Simulation summary

Compound, Space group, Case, Functional, Remark, Result, expt.
AgInBi2, P-6m2, on the lattice of AgInSn2, SCAN, doubtful, mean density of states in a window of roughly ±0.2 eV centred on E_F 0.493 states/eV per atom, -
orthorhombic HfNbTi2Si4, Pmmm, -, PBE, -, mean density of states in a window of roughly ±0.2 eV centred on E_F 0.557 states/eV per atom, -
orthorhombic TiMoSi2, Pmc21, "(100) biaxial strain, ε = +1.5%", optB88-vdW, -, mean density of states in a window of roughly ±0.2 eV centred on E_F 0.839 states/eV per atom, -
hexagonal ordered Sn0.5Ge0.5, P63/mmc, -, PBE, -, mean density of states in a window of roughly ±0.2 eV centred on E_F 0.505 states/eV per atom, -
isoferroplatinum (Pt3Fe), -, -, PBEsol, not the ground state, mean density of states in a window of roughly ±0.2 eV centred on E_F 1.173 states/eV per atom; spin polarization around the Fermi energy -37.38 %; Voigt–Reuss–Hill shear modulus 92.92 GPa; VRH Young's modulus 248.7 GPa; second-order elastic constant C12 211.7 GPa; second-order elastic constant C44 115.6 GPa, -
ScTaS2, P-3m1, +4.5% biaxial strain in the (11-20) plane, r2SCAN, doubtful, mean density of states in a window of roughly ±0.2 eV centred on E_F 0.220 states/eV per atom; avg. Fermi velocity v_F 3.262 10⁵ m/s, -
orthorhombic HfTiNbN3, Imm2, -, PBE, -, mean density of states in a window of roughly ±0.2 eV centred on E_F 0.365 states/eV per atom, -
BaSrRu2O6, P4/mmm, -, PBE, -, mean density of states in a window of roughly ±0.2 eV centred on E_F 0.474 states/eV per atom; spin polarization around the Fermi energy -1.15 %, -
cubic ScTe (scandium monotelluride), Fm-3m, -, PBEsol, -, mean density of states in a window of roughly ±0.2 eV centred on E_F 0.725 states/eV per atom; avg. Fermi velocity v_F 5.757 10⁵ m/s, -
B2 RhFe, Pm-3m, -, PBEsol, -, "mean density of states in a window of roughly ±0.2 eV centred on E_F 1.011 states/eV per atom; avg. Fermi velocity v_F 3.088 10⁵ m/s; spin polarization around the Fermi energy -73.69 %; highest spin moment of any atom 3.135 Bohr magnetons; product of resistivity and electron mean free path, averaged over directions 7.467 10⁻¹⁶ Ω m²", "ordered moment 3.3 μB (CsCl type, for Fe, antiferromagnetic state, low temperature, near-equiatomic)"
rock-salt titanium carbide, Fm-3m, -, LDA, -, mean density of states in a window of roughly ±0.2 eV centred on E_F 0.154 states/eV per atom; avg. Fermi velocity v_F 5.536 10⁵ m/s, -
black arsenic, -, -, PBE+D3(BJ), -, mean density of states in a window of roughly ±0.2 eV centred on E_F 0.083 states/eV per atom, -
ZrTiSe4, P2/m, -0.5% biaxial strain in the (100) plane, PBE+D3(BJ), -, mean density of states in a window of roughly ±0.2 eV centred on E_F 0.222 states/eV per atom; strain energy per atom 0.530 meV atom⁻¹; mean biaxial stress (tension positive) -0.648 GPa, -
hexagonal ordered Ta0.5Nb0.5N, P-6m2, -, PBE, doubtful, mean density of states in a window of roughly ±0.2 eV centred on E_F 0.065 states/eV per atom, -
trigonal InAl2Bi3, P3m1, constrained to the InAl2Sb3 lattice, LDA, doubtful, mean density of states in a window of roughly ±0.2 eV centred on E_F 0.470 states/eV per atom, -
hexagonal RhCo4Ag, P-6, "(10-10) biaxial strain, ε = +4.5%", RPBE, -, mean density of states in a window of roughly ±0.2 eV centred on E_F 1.035 states/eV per atom; spin polarization around the Fermi energy -70.04 %; highest spin moment of any atom 1.865 Bohr magnetons; strain energy per atom 43.06 meV atom⁻¹; mean biaxial stress (tension positive) 10.65 GPa, -
orthorhombic WMoN, Imma, -, PBEsol, -, mean density of states in a window of roughly ±0.2 eV centred on E_F 0.499 states/eV per atom, -
cubic K (potassium), Im-3m, -, PBEsol+SOC, -, mean density of states in a window of roughly ±0.2 eV centred on E_F 0.736 states/eV per atom; avg. Fermi velocity v_F 8.364 10⁵ m/s, -
VMo2Si6, Fmmm, -1.5% biaxial strain in the (100) plane, RPBE, -, mean density of states in a window of roughly ±0.2 eV centred on E_F 0.345 states/eV per atom, -
AuTlO2, R-3m, -, r²SCAN+rVV10, -, mean density of states in a window of roughly ±0.2 eV centred on E_F 0.286 states/eV per atom; avg. Fermi velocity v_F 3.381 10⁵ m/s, -
cubic Rb2KVF6, Fm-3m, -3.6% strain applied along the [111] axis, WC, -, mean density of states in a window of roughly ±0.2 eV centred on E_F 0.750 states/eV per atom; spin polarization around the Fermi energy 100 %; highest spin moment of any atom 1.492 Bohr magnetons, -
hexagonal AgIn, P-6m2, -1% strain applied along the [11-20] axis, PBEsol, -, mean density of states in a window of roughly ±0.2 eV centred on E_F 0.279 states/eV per atom; avg. Fermi velocity v_F 11.38 10⁵ m/s; strain energy per atom 0.307 meV atom⁻¹; uniaxial stress σ (positive in tension) -0.251 GPa, -
rhombohedral PbSiGe2, R3m, +0.8% strain applied along the [0001] axis, PBEsol, -, mean density of states in a window of roughly ±0.2 eV centred on E_F 0.159 states/eV per atom; avg. Fermi velocity v_F 6.196 10⁵ m/s; strain energy per atom 0.483 meV atom⁻¹; uniaxial stress σ (positive in tension) 0.701 GPa, -
β-tin-type indium antimonide, I-4m2, -, PBEsol, -, mean density of states in a window of roughly ±0.2 eV centred on E_F 0.406 states/eV per atom; avg. Fermi velocity v_F 11.99 10⁵ m/s, -
tetragonal VNbO4, P-4m2, -, WC, doubtful, mean density of states in a window of roughly ±0.2 eV centred on E_F 0.294 states/eV per atom; spin polarization around the Fermi energy 84.68 %, -
1T-TiTe2, P-3m1, -, r²SCAN+rVV10, -, mean density of states in a window of roughly ±0.2 eV centred on E_F 0.394 states/eV per atom; avg. Fermi velocity v_F 4.075 10⁵ m/s, -
TiN (titanium nitride), -, -, PBE, -, mean density of states in a window of roughly ±0.2 eV centred on E_F 0.406 states/eV per atom; avg. Fermi velocity v_F 7.278 10⁵ m/s, -
tetragonal ordered Mg0.5Cd0.5Te, P4/mmm, -, PBEsol, -, mean density of states in a window of roughly ±0.2 eV centred on E_F 0.248 states/eV per atom; avg. Fermi velocity v_F 4.124 10⁵ m/s, -
Pd2Pt2GeSi, P-6m2, on the lattice of Pd2Ni2GeSi, BLYP, -, mean density of states in a window of roughly ±0.2 eV centred on E_F 0.449 states/eV per atom, -
orthorhombic Fe2CoPd2Ni, Amm2, -, r2SCAN, -, mean density of states in a window of roughly ±0.2 eV centred on E_F 0.655 states/eV per atom; spin polarization around the Fermi energy -56.36 %; highest spin moment of any atom 3.216 Bohr magnetons, -
TaTiS2Se2, -, freestanding sheet, PW91, -, mean density of states in a window of roughly ±0.2 eV centred on E_F 0.790 states/eV per atom, -
cubic ordered ZnSe0.75S0.25, Pm-3m, -, PBEsol, -, mean density of states in a window of roughly ±0.2 eV centred on E_F 0.262 states/eV per atom, -